DFT results

With transition-state theory on optB88-vdW//r²SCAN+rVV10, we obtain for the reaction [C6H6N]* + Si(NCO)4 → NCO* + [C6H6N]Si(NCO)3 at a full inhibitor layer of aniline (bound by aniline → C6H6N* + ½ H2; 5.4 per nm²) on clean Cu(111) surface (surface cell area 1.48 nm², p = 10 Pa) (remark: not checked against measurements; a surface atom is drawn up, over an unknown barrier; the separated products may be too high; with estimated vibrations) a −k$_B$ d ln k$_{des}$/d(1/T) of the gaseous product at 250 °C of 0.91 eV and a base-10 logarithm of the product desorption rate constant in s⁻¹ at 250 °C of 10.6.
With r²SCAN+rVV10, we obtain for dimethylbis(methylcyclopentadienyl)hafnium adsorbed on a full inhibitor layer of (dimethylamino)trimethylsilane (bound by SiMe3(NMe2) → SiC5H14N* + ½ H2; 1.9 per nm²) on clean Ru(0001) surface (surface cell area 1.57 nm²) a smallest adsorbate–inhibitor H–H separation of 2.08 angstrom, a precursor Hf height above the top non-hydrogen atom of the undisturbed layer of 2.8 angstrom and a Bader charge of the adsorbate of 0.00 e.
Calculations on the reaction Ge-H* + MoO2Cl2 → Ge-MoO2Cl* + HCl on Si$_{0.5}$Ge$_{0.5}$(100) whose mixed Si-Ge dimers bear OH on Si and H on Ge, on alternating sides of the row (surface cell area 1.22 nm²) with optB88-vdW//r²SCAN+rVV10 (remark: not checked against measurements; one random arrangement of the alloy) yield a ΔE, separated reactants → separated products, annealed surface of -0.07 eV.
Calculations on the reaction Ru(EtCp)2 → C14H17Ru* + H* (by C-H scission, and then H2O leaves to the gas; Ru(EtCp)2 = bis(ethylcyclopentadienyl)ruthenium) at a full inhibitor layer of 3-hexyne (bound by hexyne + H* → C6H11*; 2.8 per nm²), less one molecule per cell, on Cu2O(100) with 5.6 bridging OH per nm² (a model of copper's native oxide) (1.43 nm² cell, gas at 10 Pa) with transition-state theory on optB88-vdW//r²SCAN+rVV10 (remark: not checked against measurements; with estimated vibrations) yield a common logarithm of the net per-site reaction rate in s⁻¹ at 150 °C, competition from other reactions ignored of -4.1, a common logarithm of the net per-site reaction rate in s⁻¹ at 250 °C, competition from other reactions ignored of -3.1 and a common logarithm of the net per-site reaction rate in s⁻¹ at 350 °C, competition from other reactions ignored of -2.8.
With transition-state theory on r²SCAN+rVV10, we obtain for the reaction MoO2Cl2 → MoO2Cl* + Cl* at a full inhibitor layer of (dimethylamino)trimethylsilane (bound by SiMe3(NMe2) + F* → C2H6N* + SiC3H9F; 2.5 per nm²), less one molecule per cell, on HfO$_2$ (amorphous, 6.7 surface F per nm²) (surface cell area 1.19 nm², p = 10 Pa) (remark: not checked against measurements; one patch of a glass that a learned potential made; the slab has a lower form; with estimated vibrations) a log10 of the frequency factor for reaction of the adsorbed molecule in s⁻¹ at 400 °C of 13.2 and a log10[k(400 °C)/s⁻¹] for the adsorbed precursor state reacting of 6.8.
Calculations on the reaction O-H* + Hf(NMe2)4 → O-Hf(NMe2)3* + HNMe2 (Hf(NMe2)4 = tetrakis(dimethylamido)hafnium) at a full inhibitor layer of butylphosphonic acid (bound by BuPO3H2 + OH* → PC4H10O3* + H2O; 1.4 per nm²), less one molecule per cell, on amorphous WO$_3$ slab with a surface OH density of 4.1 per nm², modeling the native oxide on tungsten (surface cell area 1.46 nm²) with HSE06-D3(BJ)//r²SCAN+rVV10 (remark: not checked against measurements; its electronic state is in doubt; may be too low, as electrons probably enter the slab's coarsely sampled conduction band; one patch of a glass that a learned potential made) yield an energy change of reaction from isolated reactants to adsorbed products of -2.04 eV and a reaction energy to the fully separated products, referenced to the separated reactants of -1.53 eV.
With transition-state theory on rev-vdW-DF2//r²SCAN+rVV10, we obtain for the reaction C2H5* + H2 → C2H6 + H* at a full inhibitor layer of iodoethane (bound by EtI → C2H5* + I*; 2.6 per nm²) on clean Mo(110) surface (surface cell area 1.54 nm², p = 10 Pa) (remark: r2SCAN+rVV10 missed its lab check on layers' densities and losses) a −k$_B$ d ln k$_{des}$/d(1/T) of the gaseous product at 250 °C of 0.18 eV and a base-10 logarithm of the product desorption rate constant in s⁻¹ at 250 °C of 11.8.
Calculations on the reaction HfCp2Cl2 → Hf(C5H5)2Cl* + Cl* (HfCp2Cl2 = dichlorobis(cyclopentadienyl)hafnium) at a full inhibitor layer of butanethiol (bound by BuSH → C4H9S* + ½ H2; 6.1 per nm²), less one molecule per cell, on clean W(110) surface (surface cell area 1.48 nm², p = 10 Pa) with transition-state theory on rev-vdW-DF2//r²SCAN+rVV10 (remark: not checked against measurements; a product has no bond to the surface, and might desorb; from a constrained structure, not a true saddle; its electronic state is in doubt; the product can fall back, so it assumes a further step that takes 1 s; the reference layer relaxed to a lower form; with estimated vibrations) yield a common logarithm of the net per-site reaction rate in s⁻¹ at 150 °C, competition from other reactions ignored of -22.6, a common logarithm of the net per-site reaction rate in s⁻¹ at 250 °C, competition from other reactions ignored of -21.2 and a common logarithm of the net per-site reaction rate in s⁻¹ at 350 °C, competition from other reactions ignored of -20.1.
With r²SCAN+rVV10, we obtain for H2 adsorbed on disordered RuO2 layer on Ru(0001), with 3.8 OH per nm² (a model of ruthenium's native oxide), carrying the product of O-H* + Mo(NMe2)4 → O-Mo(NMe2)3* + HNMe2 (1.57 nm² cell) (remark: not checked against measurements; one patch of a glass that a learned potential made; the precursor's own reaction is doubtful) a molecular adsorption energy (negative if bound) of -0.09 eV.
Calculations on the reaction O-H* + Ru(tmm)(CO)3 → O-Ru(CO)3(tmm·H)* (Ru(tmm)(CO)3 = tricarbonyl(trimethylenemethane)ruthenium) at a full inhibitor layer of aniline (bound by aniline + OH* → C6H6N* + H2O; 2.7 per nm²) on amorphous MoO3 with 4.1 OH per nm² (a model of molybdenum's native oxide) (1.46 nm² cell) with HSE06-D3(BJ)//r²SCAN+rVV10 (remark: not checked against measurements; a surface atom is drawn up, over an unknown barrier; from a constrained structure, not a true saddle; one patch of a glass that a learned potential made) yield an E$_{TS}$ − E(separated reactants) of 0.60 eV, a ΔE‡ (from the adsorbed state) of 1.47 eV and a change in transition-state energy on inhibition, inhibited minus uninhibited, most favourable site on each surface of 0.62 eV.
With HSE06-D3(BJ)//r²SCAN+rVV10, we obtain for the reaction O-H* + MoCl5 → O-MoCl4* + HCl at a full inhibitor layer of benzoic acid (bound by PhCOOH + OH* → C7H5O2* + H2O; 3.4 per nm²), less one molecule per cell, on amorphous SiO2 with 4.1 OH per nm² (1.45 nm² cell) (remark: not checked against measurements; one patch of a glass that a learned potential made; the slab has a lower form) an E$_{TS}$ − E(separated reactants) of 0.36 eV, a ΔE‡ (from the adsorbed state) of 1.78 eV, a change in transition-state energy on inhibition, inhibited minus uninhibited, most favourable site on each surface of 0.87 eV, an energy change of reaction from isolated reactants to adsorbed products of -0.03 eV and a reaction energy to the fully separated products, referenced to the separated reactants of -0.07 eV.
With r²SCAN+rVV10, we obtain for the reaction O-H* + MoF6 → O-MoF5* + HF on GaN(0001) with a mixed 3:1 OH:H$_2$O termination, one group on every top Ga atom (surface cell area 1.05 nm²) (remark: this method missed its lab check on barriers; a higher saddle may lie on the way; includes a surface proton's move; the polar slab has an unscreened field; the slab has a lower form) a ΔE‡ (from the adsorbed state) of 0.60 eV.
Calculations on the reaction O-H* + Ru(EtCp)2 → O-Ru(EtCp)* + EtCpH (Ru(EtCp)2 = bis(ethylcyclopentadienyl)ruthenium) at a full inhibitor layer of (dimethylamino)trimethylsilane (bound by SiMe3(NMe2) + H* → SiC3H9* + C2H7N; 2.3 per nm²) on hydroxylated rutile SnO2(110), with 4.7 terminal OH and 4.7 bridging OH per nm² (1.29 nm² cell) with r²SCAN+rVV10 (remark: not checked against measurements; from a constrained structure, not a true saddle; its electronic state is in doubt; sensitive to the slab's thickness) yield an E$_{TS}$ − E(separated reactants) of 5.47 eV, a ΔE‡ (from the adsorbed state) of 5.98 eV and a change in transition-state energy on inhibition, inhibited minus uninhibited, most favourable site on each surface of 4.15 eV.
Calculations on tetrakis(dimethylamido)hafnium adsorbed on a full inhibitor layer of aniline (bound by aniline → C6H6N* + ½ H2; 3.9 per nm²) on bare cubic TaN(100), distorted (1.54 nm² cell, gas at 10 Pa) with transition-state theory on optB88-vdW//r²SCAN+rVV10 (remark: not checked against measurements; its electronic state is in doubt; the ideal slab's distortion is peculiar to this cell; with estimated vibrations) yield a base-10 logarithm of the equilibrium fractional coverage of the intact adsorbate at 250 °C, without reactions of -6.8.
With r²SCAN+rVV10, we obtain for H2O adsorbed on a full inhibitor layer of butylphosphonic acid (bound by BuPO3H2 → PC4H10O3* + ½ H2; 4.8 per nm²) on clean Pt(111) surface (surface cell area 1.67 nm²) a d(H_ads–O_surf), shortest of 1.74 angstrom and a Bader charge of the adsorbate of -0.02 e.
With transition-state theory on r²SCAN+rVV10, we obtain for the reaction Mo(cht)(CO)3 → C10H7MoO3* + H* (by C-H scission, on the surface's metal atoms; Mo(cht)(CO)3 = tricarbonyl(cycloheptatriene)molybdenum) at a full inhibitor layer of pyridine (bound by pyridine → C5H4N* + ½ H2; 4.5 per nm²) on bare TiN(100) (1.78 nm² cell, gas at 10 Pa) (remark: not checked against measurements; a higher saddle may lie on the way; with estimated vibrations) a log10 of the reactive sticking coefficient at 250 °C of -31.0.
Calculations on H2 adsorbed on amorphous Ta2O5 with 4.7 OH per nm², carrying the product of O-H* + Ru(EtCp)(dmpd) → O-Ru(EtCp)* + Hdmpd (1.27 nm² cell, gas at 10 Pa) with transition-state theory on optB88-vdW//r²SCAN+rVV10 (remark: not checked against measurements; a bond of the adsorbed molecule is much longer than in the gas; one patch of a glass that a learned potential made; the precursor's own reaction is doubtful; the slab has a lower form) yield a base-10 logarithm of the equilibrium fractional coverage of the intact adsorbate at 250 °C, without reactions of -7.5.
Calculations on the reaction [C4H9S]* + Zr(NMe2)4 → NMe2* + [C4H9S]Zr(NMe2)3 (Zr(NMe2)4 = tetrakis(dimethylamido)zirconium) at a full inhibitor layer of butanethiol (bound by BuSH + OH* → C4H9S* + H2O; 3.0 per nm²) on hydroxylated m-ZrO$_2$(-111) surface (4.5 bridging OH/nm²) (surface cell area 1.33 nm²) with optB88-vdW//r²SCAN+rVV10 (remark: not checked against measurements) yield a reaction energy to the fully separated products, referenced to the separated reactants of 0.85 eV.
Calculations on the reaction N-H* + NiCp2 → N-Ni(C5H5)* + CpH (NiCp2 = bis(cyclopentadienyl)nickel) on amorphous Si$_3$N$_4$ with surface densities of 4.3 NH$_2$ and 4.3 NH per nm² (surface cell area 1.16 nm², p = 10 Pa) with transition-state theory on optB88-vdW//r²SCAN+rVV10 (remark: r2SCAN+rVV10 missed its lab check on sticking probabilities; a lower path may exist; a spin crossing wasn't calculated; its edge-sharing tetrahedra may be unusually reactive; one patch of a glass that a learned potential made; the slab has a lower form) yield a common logarithm of the net per-site reaction rate in s⁻¹ at 150 °C, competition from other reactions ignored of -5.9, a common logarithm of the net per-site reaction rate in s⁻¹ at 250 °C, competition from other reactions ignored of -5.2, a common logarithm of the net per-site reaction rate in s⁻¹ at 350 °C, competition from other reactions ignored of -4.7 and a common logarithm of the net per-site reaction rate in s⁻¹ at 450 °C, competition from other reactions ignored of -4.3.
With transition-state theory on rev-vdW-DF2//r²SCAN+rVV10, we obtain for the reaction [C6H6N]* + MoO2Cl2 → Cl* + [C6H6N]MoO2Cl at a full inhibitor layer of aniline (bound by aniline + OH* → C6H6N* + H2O; 4.9 per nm²), less one molecule per cell, on hydroxylated wurtzite ZnO(0001), with 5.6 bridging OH per nm² (1.44 nm² cell, gas at 10 Pa) (remark: not checked against measurements; an unconfirmed saddle; the polar slab has an unscreened field; with estimated vibrations) a common logarithm of the net per-site reaction rate in s⁻¹ at 250 °C, competition from other reactions ignored of -0.3, a common logarithm of the net per-site reaction rate in s⁻¹ at 400 °C, competition from other reactions ignored of -0.6 and a common logarithm of the net per-site reaction rate in s⁻¹ at 550 °C, competition from other reactions ignored of -0.8.
With r²SCAN+rVV10, we obtain for the reaction RuO4 → RuO3* + O* on clean Rh(111) surface (surface cell area 0.99 nm²) (remark: this method missed its lab check on barriers; a higher saddle may lie on the way; a lower path may exist; r2SCAN+rVV10's magnetism here may be an artefact) an E$_{TS}$ − E(separated reactants) of -3.45 eV.
With rev-vdW-DF2//r²SCAN+rVV10, we obtain for the reaction O-[C4H12NSi]* + WCl5 → O-WCl4* + [C4H12NSi]Cl at a full inhibitor layer of bis(dimethylamino)dimethylsilane (bound by SiMe2(NMe2)2 + H* → SiC4H12N* + C2H7N; 1.8 per nm²) on amorphous Al$_2$O$_3$ with 7.2×10¹⁴ OH/cm² (surface cell area 1.11 nm²) (remark: not checked against measurements; from a constrained structure, not a true saddle; one patch of a glass that a learned potential made; the slab has a lower form; the true top may be higher) an E$_{TS}$ − E(separated reactants) of -0.37 eV.
Calculations on the reaction Ru(PhEt)(Et-chd) → Ru(PhEt)* + Et-chd (Ru(PhEt)(Et-chd) = (1-ethyl-1,4-cyclohexadiene)(ethylbenzene)ruthenium) on wurtzite CoO(0001) with 5.7 bridging OH per nm² (a model of native cobalt oxide) (surface cell area 1.40 nm², p = 10 Pa) with transition-state theory on optB88-vdW//r²SCAN+rVV10 (remark: not checked against measurements; this method nearly closes the oxide's gap) yield a −k$_B$ d ln k$_{des}$/d(1/T) of the gaseous product at 250 °C of 0.77 eV and a base-10 logarithm of the product desorption rate constant in s⁻¹ at 250 °C of 9.3.
Calculations on the reaction Co(CO)3(NO) → Co(CO)3* + NO* on clean Co(0001) surface (surface cell area 0.84 nm²) with r²SCAN+rVV10 (remark: this method missed its lab check on barriers) yield a ΔE‡ (from the adsorbed state) of 0.36 eV and an E$_{TS}$ − E(separated reactants) of -2.31 eV.
With transition-state theory on rev-vdW-DF2//r²SCAN+rVV10, we obtain for the reaction Ru(EtCp)2 → C14H17Ru* + H* (by C-H scission; Ru(EtCp)2 = bis(ethylcyclopentadienyl)ruthenium) at a full inhibitor layer of (dimethylamino)trimethylsilane (bound by SiMe3(NMe2) → SiC4H12N* + CH3*; 1.1 per nm²) on bare WC(0001), ending in W (0.88 nm² cell, gas at 10 Pa) (remark: not checked against measurements; an unconfirmed saddle; crowded by its periodic images; with estimated vibrations) an Arrhenius activation energy of the surface reaction starting from the adsorbed state at 250 °C of 0.43 eV and a log10[k(250 °C)/s⁻¹] for the adsorbed precursor state reacting of 9.3.
Calculations on MoO2Cl2 adsorbed on Si(100)-(2×1), with one NH2 and one H on each dimer, and every NH2 on the same side of the row (1.18 nm² cell) with optB88-vdW//r²SCAN+rVV10 (remark: not checked against measurements) yield a molecular adsorption energy (negative if bound) of -1.22 eV.
With transition-state theory on r²SCAN+rVV10, we obtain for the reaction Ru(tmm)(CO)3 → Ru(tmm)(CO)2* + CO* (Ru(tmm)(CO)3 = tricarbonyl(trimethylenemethane)ruthenium) at a full inhibitor layer of butanethiol (bound by BuSH → C4H9S* + H*; 4.4 per nm²), less one molecule per cell, on unpassivated (010)-oriented NiSi (Pnma axes, with b the smallest lattice constant) (surface cell area 1.13 nm², p = 10 Pa) (remark: not checked against measurements; the reference layer relaxed to a lower form; the slab has a lower form; with estimated vibrations) an Arrhenius activation energy of the surface reaction starting from the adsorbed state at 250 °C of 2.14 eV, a log10 of the frequency factor for reaction of the adsorbed molecule in s⁻¹ at 250 °C of 10.9, a log10[k(250 °C)/s⁻¹] for the adsorbed precursor state reacting of -9.6, a common logarithm of the rate coefficient for the reverse process (per second) at 250 °C of -1.4 and a log10 of the one-way (forward) rate per site in s⁻¹ at 250 °C, with no reverse reaction of -21.0.